Formula; System; Theory; Remark; Average reaction energy per adsorbate (uncoated surface and gas as reference, negative = favourable) [eV]; Reaction energy per unit area relative to the uncoated surface and gas-phase molecules (negative = favorable) [eV/nm²]; Work function Φ of the uncoated substrate [eV]
(111) face of bare copper; ordered monolayer of the phosphonic acid C11H23O3P (R-PO(OH)2 → RPO3H* + ½ H2, R = undec-10-enyl), molecules packed at 4.55 per nm², 1 to a cell; rev-vdW-DF2; not checked against measurements; -2.12; -9.7; 5.06